Computed values

* interstitial Sc atom in fluorinated silicate glass (SiOF) containing 7% F, Fermi level at mid-gap: HSE06 on r²SCAN geometries (remark: not checked against measurements; the glass is a bond-switching model) q of the most stable charge state 1 e
* interstitial W in p-OSG (SiCOH), CH3/Si = 2/3, Fermi level at mid-gap: r²SCAN (remark: not checked against measurements; the glass is a bond-switching model; a higher charge may be more stable; no lower charge was tried) q of the most stable charge state 0.00 e
* silicon (Fd$\bar{3}$m), Se substituting for Si at the 90° Shockley partial, Burgers vector 1/6⟨112⟩, line along ⟨110⟩, glide plane (111), core structure: glide set, with the double-period reconstruction, one defect per 15.4 Å of line: HSE06 on r²SCAN geometries (remark: not checked against measurements) most stable charge state at the dislocation core with the Fermi level at mid-gap 0.00 e, thermodynamically stable defect charge state in bulk, midgap Fermi level 1 e, +2/+1 charge-state transition energy at the dislocation core, referenced to the bulk valence band edge 0.20 eV, +1/0 charge-state transition energy at the dislocation core, referenced to the bulk valence band edge 0.42 eV, bulk defect level (+2/+1) above E$_{v}$ 0.56 eV, bulk defect level (+1/0) above E$_{v}$ 0.92 eV
* excess Ir atom in non-crystalline Ta$_{2}$O$_{5}$, Fermi level at mid-gap: r²SCAN+rVV10 on r²SCAN geometries (remark: not checked against measurements; a learned potential made the glass) q of the most stable charge state 3 e